Computed values

RPBE gives a lone Mn ad-atom on Rh(111) (remark: the same calculation in r2SCAN+rVV10 missed its lab check on metal adatoms) an E_b of the adatom relative to the free atom (negative = bound) of -3.054 eV.